Simulation summary

BaPdSiGe₂ (I4mm, No. 107), (100) surface, film 4.5 angstroms in thickness
functional: r²SCAN+SOC
remark: doubtful: it includes the strain energy of another functional's geometry
surface energy: 0.75 J m-2

Zr₄InGeN₂ (P-6m2, No. 187), (11-20) surface, film 8.1 angstroms in thickness
functional: MACE-MPA-0 (machine-learned potential)
surface energy: 1.55 J m-2

CoNi₂ (P-3m1, No. 164), (0001) surface, film 18.0 angstroms in thickness
functional: rVV10
remark: doubtful: it includes the strain energy of another functional's geometry
surface energy: 2.05 J m-2

LaIr₂SnSb (P4/nmm, No. 129), (100) surface, film 4.4 angstroms in thickness
functional: MACE-MPA-0 (machine-learned potential)
surface energy: 0.79 J m-2

L12 CrPt3 (Pm-3m), (311) surface, 4.7 Å film
functional: r2SCAN meta-GGA
remark: doubtful: it includes the strain energy of another functional's geometry
surface energy: 2.16 J m-2

Ca5Ag4Zn (P4/mmm), (110) surface, 7.8 Å film
functional: HSE06 hybrid DFT
remark: doubtful: it includes the strain energy of another functional's geometry
surface energy: 0.63 J m-2

RuRh2Pt (I-4m2), (100) surface, 5.7 Å film
functional: DFT (PBEsol)
surface energy: 2.84 J m-2

Ru₃RhPt₂ (P3m1, No. 156), (11-20) surface, film 6.8 angstroms in thickness
functional: r2SCAN meta-GGA
surface energy: 2.86 J m-2